DFT results

[rVV10] manganese cobalt telluride (MnCoTe2) in No. 115, ultrathin sheet, number of layers: 3: avg. NN distance rNN = 2.585 Å, thickness d from the bottommost to the topmost atom = 16.38 Å, mean interlayer d-spacing = 6.417 Å
[mBEEF] wurtzite InBi, Sn replacing Bi, 1 in every 18 substituted: energy of substitution = 0.34 eV
[r2SCAN meta-GGA] LaPt2B in P3212, Sr substituting for La, 1 in 9: density of states within about 0.4 eV of the Fermi energy = 0.279 states/eV per atom
[r2SCAN meta-GGA] intermetallic RuNi3Pt2 in No. 38 (remark: doubtful: a missing or small moment may come from starting with too little spin, or none): ΔE_mix vs. Amm2 RuNi5 and Amm2 RuPt5 = -74.90 meV atom⁻¹
[r²SCAN+D3(BJ)+SOC] indium bismuth sulfide (InBiS) in No. 12, ultrathin sheet, number of layers: 5: energy of cleavage = 0.38 J/m^2
[HSE06 hybrid DFT] AlBAs2 in P1, Si substituting for As (site 6 of 6), 1 in 24: calculated width of the largest electronic gap close to EF = 1.023 eV, calculated energy gap between occupied and unoccupied states = 0.000 eV
[r2SCAN meta-GGA] SnGe4S2Te3 in No. 8, O replacing S (3-fold site), 1 in every 6 substituted (remark: doubtful: the cells may differ in a second way, such as a distortion that only some of them made, so their differences needn't come from the stated change): energy of substitution = -1.66 eV
[r²SCAN+D4+SOC] gold bismuth antimonide (AuBi2Sb) in No. 166, (10-10) surface, 7.4 Å thick layer: work function = 4.30 eV
[r²SCANh] Zn4In2AsPN8 in Pm: calculated band-gap energy = 2.40 eV
[SevenNet-0 (machine-learned potential)] AgSO4 in No. 2, neutral interstitial O, 36-atom simulation cell, with respect to the elemental phases: formation energy E_f = 1.09 eV
[r2SCAN meta-GGA] intermetallic TaRu2In(110) slab in No. 225, 8.9 Å thick layer: γ_surf = 2.30 J/m^2
[DFT (PBEsol)] V2CGe in P63/mmc, (11-20) surface, 4.5 Å film: calculated band-gap energy = 0.00 eV; vs expt.: bulk V2CGe (MAX phase, P63/mmc): band gap = 0 eV (a metal, no gap)
[DFT (PBEsol)] In2Ga2BAs5 in R3m, (11-20) surface, 4.0 Å film: calculated band-gap energy = 1.51 eV
[DFT (PBEsol)] TiCoGeSi(100) slab in No. 31, 3.8 Å thick layer: density of states within about 0.2 eV of the Fermi energy = 1.142 states/eV per atom
[HSE06 hybrid DFT] scandium aluminum silicide (ScAl2Si) in No. 123, Sn replacing Al, 1 in every 16 substituted: energy of substitution = 0.54 eV
[PET-MAD-S 1.6 (machine-learned potential)] HC2N3 in Cmc21, (110) surface, 11.6 Å film: γ_surf = 0.37 J/m^2
[DFT-LDA] intermetallic RuNi2Cu in No. 123: C13 = 219.6 GPa, C33 = 320.5 GPa, C44 = 173.1 GPa, VRH Poisson's ratio = 0.305, polycrystalline P-wave velocity = 6.309 km s⁻¹, transverse acoustic velocity vT in polycrystalline form = 3.344 km s⁻¹
[WC] potassium beryllium phosphide (K4BeP2) in No. 166, (11-20) surface, 11.0 Å thick layer: calculated smallest direct gap = 0.384 eV
[rVV10] W2S3Se in P1, P substituting for S (site 2 of 3), 1 in 18: energy of substitution = 1.71 eV
[DFT (PBEsol)] gadolinium bismuth oxide (GdBiO4) in No. 14: min. internuclear distance = 2.073 Å
[MVS] ordered InAs0.375Sb0.625 in No. 2, Te replacing Sb (site 3 of 3), dopant: Te, 20%: density of states within about 0.4 eV of the Fermi energy = 0.350 states/eV per atom
[HSEsol] Ti6C2O in P42/mnm, (001) surface, 9.2 Å film: calculated band-gap energy = 0.00 eV
[HSE06 hybrid DFT] CaRh6As4 in P-6m2, neutral As vacancy (6-fold site), 33-atom cell, from the pure elements (remark: doubtful: it includes the strain energy of another functional's geometry): formation energy E_f = 2.89 eV
[r²SCAN+rVV10] ilmenite-type ZnSnO3 in R-3, Zr substituting for Zn, 1 in 8: energy of substitution = -3.17 eV